{"compound": "H_i near the interface between amorphous SiO2 and β-Ga2O3(-201)", "system": "site in a-SiO2 at 1.5 Å from interface no. 2, bound to 1 O in the +1 state and to 1 Ga in the -1 state", "method": "HISS", "remark": "one site in one model; a metastable level in HSE06; the H stays a proton, with its electrons on the stack's own atoms; the same calculation in HSE06 missed its lab check", "ε(+1/0) − E_VBM(β-Ga2O3) [eV]": 5.32, "ε(0/-1) − E_VBM(β-Ga2O3) [eV]": 3.57}